Computed values

Compound, System, Theory, Remark, Result
a-InGaZnO (In:Ga:Zn = 1:4:1), "O atom (bonded to 2 In and 1 Ga at 1.81 to 2.23 Å), sample 3, generated by quenching, no defect introduced", HSE06 on r2SCAN geometries, such values missed their lab check; a learned potential made the glass, nuclear quadrupole coupling constant C_Q of ¹⁷O 5.70 MHz
amorphous oxide of Ga and Zn in the atomic ratio 1:2, "O atom (bonded to 1 Ga and 4 Zn; to 4 Zn without the defect; 3.32 Å from the defect) at an O vacancy (charge 0; the missing O was bonded to 4 Zn; nearest metals Zn at 1.5 Å, Zn at 1.6 Å, Zn at 1.9 Å, Zn at 2.2 Å and Zn at 3.1 Å)", r²SCAN, "such values missed their lab check; a learned potential made the glass; the sign means little, as η is near 1", nuclear quadrupole coupling constant C_Q of ¹⁷O -1.18 MHz; quadrupolar asymmetry parameter η_Q 0.95
a-InGaZnO (In:Ga:Zn = 2:1:3), "O atom (bonded to 1 In and 3 Zn; 3.81 Å from the defect) at an O vacancy holding one H (charge +1; as H on metal; the missing O was bonded to 2 In and 2 Zn; nearest metals Zn at 1.8 Å, In at 2.0 Å, In at 2.5 Å, Zn at 2.7 Å and In at 3.5 Å)", HSE06 on r2SCAN geometries, such values missed their lab check; a learned potential made the glass, nuclear quadrupole coupling constant C_Q of ¹⁷O 3.08 MHz
amorphous oxide of In and Ga in the atomic ratio 1:2, "O atom (bonded to 2 In and 1 Ga; 3.75 Å from the defect) at an O vacancy (charge +2; the missing O was bonded to 2 In and 2 Ga; nearest metals In at 2.0 Å, Ga at 2.3 Å, Ga at 2.4 Å, In at 2.5 Å and In at 3.5 Å)", LAK on r2SCAN geometries, such values missed their lab check; a learned potential made the glass, nuclear quadrupole coupling constant C_Q of ¹⁷O 4.05 MHz